1. amorphous InGaZnO4 (a-InGaZnO4), In atom (bonded to 5 O; to 6 O without the defect; 2.17 Å from the defect) at an O vacancy holding one H (charge -1; as H on metal; the missing O was bonded to 3 In and 1 Ga; nearest metals In at 1.6 Å, In at 1.8 Å, In at 2.2 Å, Zn at 3.5 Å and Ga at 3.6 Å): HSE06 on r²SCAN geometries (remark: such values missed their lab check, which had only other elements; a learned potential made the glass; metals trap two of the electrons, and in HSE06 such forms are almost never as stable as charge +1) quadrupole coupling constant C_Q of ¹¹⁵In -166 MHz